Simulation summary

Crystal	Symmetry	System	Functional	Result
In5SnSb3Te	P1	uniaxial strain ∥ [010]: -3.6%	r2SCAN	cell length a 6.643 angstrom; b lattice parameter 7.772 angstrom; unit-cell parameter c 8.147 angstrom; theoretical density 5.590 g/cm³; average nearest-neighbor distance 2.804 angstrom; shortest Sb–X distance (X in the first shell) 2.805 angstrom
Pb2VO4	I4/mmm	-	TM	D(E) averaged from about 0.2 eV below to about 0.2 eV above E_F 0.290 states/eV per atom; spin polarisation near the Fermi level 96.17 %; max. atomic spin moment m_s 1.003 μ_B